Computed values

At the Meep, on r2SCAN level, Y5Sn3 (space group P63/mcm) shows a wire-grid PER at 193 nm of 16.4 dB and a WGP transmittance at 193 nm of 31 %.

At the Meep, on r2SCAN with the gap of HSE06 level, Al2Ge2O7 (space group C2/c) shows a wire-grid PER at 193 nm of 2.2 dB and a WGP transmittance at 193 nm of 84 %.

At the Meep, on r2SCAN level, GaZnMnTi (space group Pmmm) shows a wire-grid PER at 193 nm of 19.9 dB and a WGP transmittance at 193 nm of 34 %.

At the Meep, on r2SCAN level, Ru2Mn6H (space group I4/mmm) shows a wire-grid PER at 193 nm of 10.5 dB and a WGP transmittance at 193 nm of 26 %.

At the Meep, on r2SCAN level, quadruple perovskite Mn4Cu3PrO12 (space group Im-3) shows a wire-grid PER at 193 nm of 16.6 dB and a WGP transmittance at 193 nm of 32 %.

According to Meep, on r2SCAN+rVV10, Pd5Se8 (space group F-43m) has a wire-grid PER at 193 nm of 23.5 dB and a WGP transmittance at 193 nm of 32 %.

According to Meep, on r2SCAN+rVV10, laitakarite (Bi4Se3) (space group R-3m) has a wire-grid PER at 193 nm of 4.2 dB and a WGP transmittance at 193 nm of 18 %.

According to Meep, on r2SCAN+D4, Sb3TeSe2 (space group P-3m1) has a wire-grid PER at 193 nm of 6.9 dB and a WGP transmittance at 193 nm of 21 %.

At the Meep, on r2SCAN level, AgIrTb4 (space group F-43m) (gap: HSE06, wavelength: 193, period: 40, width: 12, height: 150) shows a wire-grid PER at 193 nm of 24.7 dB and a WGP transmittance at 193 nm of 44 %.

At the Meep, on r2SCAN+D4 level, anti-CdI2-type dititanium oxide shows a wire-grid PER at 193 nm of 6.1 dB and a WGP transmittance at 193 nm of 21 %.

According to Meep, on r2SCAN+U with the gap of HSE06, Ni3Fe2(HPO3)4(SeO3)2·2H2O (space group P-1) (gap: HSE06, wavelength: 193, period: 100, width: 30, height: 150) has a wire-grid PER at 193 nm of 9.2 dB and a WGP transmittance at 193 nm of 57 %.

According to Meep, on r2SCAN, Sn3Sr7O2 (space group Cmmm) has a wire-grid PER at 193 nm of 8.6 dB and a WGP transmittance at 193 nm of 21 %.